orthorhombic rhodium silicide in Pnma, no. 62, interstitial Br atom, alternative low-energy site, Br kicks out a host Si atom and occupies its site, coordinated by 6 Rh and 3 Si, 0.09 Å from the nearest ideal Si position, with host Si displaced off-lattice / DFT (r2SCAN) / shortest Br-Rh distance: 2.50 Å / shortest Br-Si distance: 2.83 Å